Computed values

CaZn2Ga3 in P6/mmm, In replacing Zn, 1 in 12 by DFT-r2SCAN => substitution energy E_sub 0.74 eV
fct FePt, Cu replacing Fe, 1 in 16 by DFT-r2SCAN => D(E) averaged from about 0.4 eV below to about 0.4 eV above EF 0.598 states/eV per atom, spin polarization around the Fermi energy -54.82 %, net spin magnetization integrated over the cell 54.12 μB, highest spin magnetic moment among all atomic sites 3.361 μB
HfGe2, (100)-oriented slab, about 8 Å thick, with Pb for the outermost Ge by DFT (LDA) => work function φ 4.48 eV
anatase (TiO2), Sr replacing Ti, 1 in 10 by DFT-HSE06 (remark: doubtful: the cell's symmetry or starting geometry may have kept it from a lower structure) => computed widest band gap in the vicinity of the Fermi level 3.695 eV, computed occupied-unoccupied gap 3.695 eV [measured: undoped TiO2 (anatase, I41/amd): band gap 3.3 eV (approximate value)]
PdNiCu in I4mm by EAM (force field) => bulk modulus B 132 GPa
(110)-oriented K2NiO2 surface in I4/mmm, 8.3 Å film by DFT-PBEsol => specific surface energy 0.21 J m-2
InAlAsSb in P3m1 by DFT-HSE06 => atomic volume 28.8 Å3/atom
orthorhombic MnCoSi in Pnma by GAM => net magnetization 1.29 Bohr magnetons per atom
RbLiCdS2 in C2/m by DFT-HSE06 => computed E_gap 2.92 eV
CuCdGaS3 in Cm, (010) surface, 5.7 Å film by DFT-HSE06 => computed Eg^dir 2.327 eV
(010)-oriented Pd2NiTe2 surface in Ibam, 5.6 Å film by DFT-PBEsol => specific surface energy 0.36 J m-2
GeSi8C in R3m by mBEEF (remark: doubtful: it includes the strain energy of another functional's geometry) => ΔEf 0.20 eV atom⁻¹
TiNb2As in P1 by DFT-HSE06 => D(E) averaged from about 0.4 eV below to about 0.4 eV above EF 0.563 states/eV per atom
TaW7 in Pm-3, Hf substituting for Ta, 1 in 8 by DFT-r2SCAN => lattice parameter along the a axis 5.084 Å, average distance from the dopant site to its 12 nearest neighbors 2.867 Å, atomic volume change ΔΩ/Ω0 0.208 %
Mg6Pt5Au in P2/m, Ag replacing Mg (next to 2 Au, 4 Mg and 6 Pt), 1 in 12 by SOGGA11 => D(E) averaged from about 0.4 eV below to about 0.4 eV above EF 0.231 states/eV per atom
Ta4PtNi, (101)-oriented slab, about 8 Å thick, with Pd for the outermost Ni by BEEF-vdW => D(E) averaged from about 0.2 eV below to about 0.2 eV above EF 1.019 states/eV per atom
FeCo2Pd2Pt in Cm by EAM (force field) => Debye temperature ΘD from the average sound velocity 315.6 K
HfTa2Ge2 in P4/mbm by DFT-PBEsol (remark: without LO-TO splitting) => highest phonon wavenumber at q = 0 (without LO–TO splitting) 277 1/cm
Pt2SSe2Te in Pm, As substituting for Te (site 2 of 2), 1 in 4 by r2SCAN+D3(BJ) => lattice parameter along the a axis 5.063 Å, lattice parameter b 3.756 Å, lattice constant c 13.03 Å, average distance from the dopant site to its 3 nearest neighbors 2.500 Å, atomic volume change ΔΩ/Ω0 -3.195 %
CsICl6 in R-3m by AM05 => mh* (harmonic average over directions) 2.180 mₑ
ScIrCoSn in F-43m, (110) surface, 4.4 Å film by DFT-r2SCAN => work function φ 3.61 eV
Mg3BN3 in P4/mmm, P replacing B, 1 in 8 by DFT (LDA) (remark: doubtful) => net spin magnetization integrated over the cell 0.000 μB
Pt2Cu13 in P-1 by DFT-r2SCAN => D(E) averaged from about 0.4 eV below to about 0.4 eV above EF 0.316 states/eV per atom
Ca4Ga8Sn3Ge in I4/mmm by PET-MAD-S 1.6 (machine-learned potential) => atomic volume 21.7 Å3/atom